With r²SCAN, we obtain for a (V_O + 2H) defect near the interface of orthorhombic Hf0.5Zr0.5O2(100) on an amorphous SiO2 layer (offset 5.9 Å from interface no. 1 toward the interior of the orthorhombic Hf0.5Zr0.5O2) (remark: one site in one model; shallow levels aren't counted; the passivant doesn't stay bonded at the defect) a stable charge with the Fermi level at the VBM of orthorhombic Hf0.5Zr0.5O2 of 4 e and a stable charge with the Fermi level at the CBM of orthorhombic Hf0.5Zr0.5O2 of -1 e.